First-principles data

orthorhombic Ga2STe2 (Imm2, orthorhombic), (100)-plane biaxial strain: +1.5% by PET-OMAD-S+D3(BJ) (machine-learned potential) => volume 27 Å³/atom
cubic Ga4As3Bi (P-43m, cubic), shear strain of +1.5% between the [001] and [110] directions by GFN1-xTB (tight binding) => strain energy 0.470 meV per atom, σ_shear 0.386 GPa